PNO₂F₆ (space group Cmmm, no. 65), at 0.5 GPa by rVV10 (remark: doubtful: two programs disagree under rVV10) => volume 11.6 Å³/atom
LaTi2In3 (space group P4/mmm) by rMS-RPBEl => density of states within about 0.2 eV of the Fermi level 0.754 states/eV per atom, spin polarisation near the Fermi level 10.69 %, largest spin moment on one atom 0.858 μB